DFT results

Calculations on the band of the symmetric C-H stretch of CH3 bonded to N (6 modes per cell) at the reacting site after the step B-O-H* + Hf(NMe2)4 → B-O-Hf(NMe2)3* + HNMe2 (earlier: BCl3 binds at O-H and loses Cl as HCl, then H2O replaces the grafted group's Cl with OH, releasing HCl (twice)) on OH-terminated α-cristobalite SiO2(101) with 4.9 single Si-OH groups per nm² (simulation cell of 1.6 nm²) with r²SCAN+rVV10 (remark: not checked against measurements; the product may have lower forms) yield a per-cell infrared absorption intensity for light polarized normal to the surface of 180 km/mol.
Calculations on the band of the W-O stretch of OH bonded to Ga and W (one mode per cell) at the reacting site after the step O-WF5* + H2O → O-WF4(OH)* + HF (earlier: WF6 binds at O-H and loses F as HF) on amorphous InGaZnO4 with 6.9 OH per nm² (1.2 nm² cell) with GGA-PBEsol (remark: not checked against measurements; one small patch, and a learned potential made the glass; the product may have lower forms; rough, from few k-points) yield an integrated IR absorption intensity per cell, summed over both in-plane polarisations of 45 km/mol.
With rev-vdW-DF2, we obtain for the band of the Ge-N stretch of NH2 bonded to Ge (mixed with the wag of NH2 bonded to Ge; one mode per cell) at the reacting site after the step NH3(g) → NH2* + H* (at neighbouring atoms of two dimers in one row (bare Ge and bare Ge)) on clean Si(001)-2×1 (2.4 nm² cell) (remark: not checked against measurements; the product may have lower forms) a per-cell infrared absorption intensity for light polarized normal to the surface of 41 km/mol.